{"compound": "Ti3Mn", "space_group": "Immm, #71", "method": "DFT-r2SCAN", "elastic modulus c44 [GPa]": 83.8, "elastic modulus c55 [GPa]": 76.9, "elastic modulus c66 [GPa]": 48.6}
{"compound": "Ag2Zn", "space_group": "C2/c, #15", "method": "DFT-r2SCAN", "ħω_p (intraband, unscreened) [eV]": 8.22, "minimum unscreened plasma energy over polarizations [eV]": 7.87, "−ε′/ε″ (633 nm)": 3.4, "solar absorptance at zero transmittance [%]": 14, "luminous transmittance T_lum for a 10 nm thin film [%]": 36, "width of the photon-energy range with hyperbolic dispersion [eV]": 0.00}
{"compound": "HfZr2As3", "space_group": "Immm, #71", "method": "DFT-r2SCAN", "heat of formation [eV per atom]": -1.2}
{"compound": "KHg2GaBr4", "space_group": "Fddd, #70", "method": "r²SCAN+rVV10", "absolute value of the nuclear quadrupole coupling constant of gallium [MHz]": 3.52, "highest-frequency Ga NQR line [MHz]": 1.95, "electric field gradient Vzz at Br [×10²¹ V/m²]": 36.1, "asymmetry parameter of the electric field gradient at Br": 0.14, "absolute value of the nuclear quadrupole coupling constant of bromine [MHz]": 270, "highest-frequency Br NQR line [MHz]": 135}
{"compound": "Sr2Ni(PO4)2", "space_group": "P2_1/c, #14", "method": "r²SCAN+U", "Pugh's ratio B/G": 2.28, "longitudinal elastic wave velocity (vl) [km/s]": 5.50, "transverse elastic wave velocity vt [km/s]": 2.89, "vm [km/s]": 3.24, "Debye temperature [K]": 406, "glass limit of κ_lat [W/mK]": 1.1}
{"compound": "Ca2GaGeAs", "space_group": "P2_1/m, #11", "method": "r²SCAN+rVV10", "intensity reflection coefficient at 450 nm [%]": 42, "intensity reflection coefficient at 550 nm [%]": 38, "intensity reflection coefficient at 633 nm [%]": 42, "intensity reflection coefficient at 650 nm [%]": 42}
{"compound": "Zr4Ag5", "space_group": "I4/mmm, #139", "method": "DFT-r2SCAN", "ε′(633 nm)": 0.06, "imaginary part of the dielectric constant at a wavelength of 633 nm": 24}
{"compound": "Sm3CuGeS7", "space_group": "P6_3, #173", "method": "DFT-HSE06", "remark": "4f levels left out", "computed energy gap [eV]": 2.7, "experiment": "band gap = 2.29 eV (hexagonal, approximate)"}
{"compound": "Li2MnF4", "space_group": "P4_322, #95", "method": "r²SCAN+U", "in-plane (ab) hole effective mass [m₀]": 14, "hole effective mass along c [m₀]": 32}
{"compound": "SrLaMnN4", "space_group": "P21/m", "method": "DFT-r2SCAN", "dE_g/dP [meV/GPa]": 1.3, "computed change in band gap per unit volumetric strain [eV]": -0.08, "computed direct band gap deformation potential ∂Eg,dir/∂ln V [eV]": -0.64, "bulk modulus (K) [GPa]": 64.8}
{"compound": "Cs2Hf2O5", "space_group": "C2/m, #12", "method": "r²SCAN + spin-orbit coupling", "spin splitting of the valence band [meV]": 0.00, "valence-band spin-splitting strength αv [eV Å]": 0.00, "spin splitting of the conduction band [meV]": 0.00, "conduction-band spin-splitting coefficient α [eV Å]": 0.00}
{"compound": "La7Hf", "space_group": "Fm-3m, #225", "method": "DFT-r2SCAN", "G-modulus [GPa]": 13.4, "modulus of elasticity in tension [GPa]": 34.5, "Poisson's ratio": 0.29, "crystal density [g/cc]": 6.97, "bulk modulus (K) [GPa]": 27.6, "universal anisotropic index": 0.92}
{"compound": "NaTlHgS2", "space_group": "C2/m, #12", "method": "r²SCAN+rVV10", "heat of formation [eV per atom]": -0.6}
{"compound": "YMgPt4Al2", "space_group": "R-3m, #166", "method": "DFT-r2SCAN", "D(EF) with spin-orbit interaction [per eV per atom]": 0.47, "SOC-corrected cohesive energy [eV per atom]": 5.25}
{"compound": "Hf3Rh2Zn3", "space_group": "P-62m", "method": "DFT-r2SCAN", "ratio of absorption cross-section to particle volume for a small sphere suspended in water at wavelengths of 400 to 700 nm [μm²/μm³]": 16, "ratio of absorption cross-section to particle volume for a small sphere suspended in water at wavelengths of 700 to 1350 nm [μm²/μm³]": 4.0}
{"compound": "Ta4WRu", "space_group": "P4/mmm", "method": "DFT-r2SCAN", "Ta–Ru nearest-neighbor distance [Å]": 2.76, "Ta–W nearest-neighbor distance [Å]": 2.77}